Crystal & Space group & System & Functional & Substitution energy [eV] \\
\hline
Ge2Si3C3 & Pm & Ga atom occupying a Ge lattice site (site 2 of 2), site fraction 1/8 & DFT-r2SCAN & -1.36 \\